DFT results

Ge on Ga's site with added H near the interface of Al2O3 on cation-terminated In0.5Ga0.5As(001), interface 1 (cation-terminated upper (001) face of In$_{0.5}$Ga$_{0.5}$As under Al$_2$O$_3$), 3.6 Å into In$_{0.5}$Ga$_{0.5}$As by HSE (remark: one site in one model; this method missed its lab check) => isotropic As-75 hyperfine coupling of the atom with the most spin (charge state +1) 181.1 MHz